1. CsCuSe in R-3c: r2SCAN+rVV10 volumetric mass density 4.35 g/cc, cohesive energy (E<sub>coh</sub>) 3.27 eV per atom
2. LiYVO<sub>4</sub> in P4/nmm: r2SCAN+U maximum on-site magnetic moment 0.71 μB, magnetic polarization J 0.00 T, ferromagnetic stabilization energy relative to the lowest competing magnetic order -62 meV per magnetic atom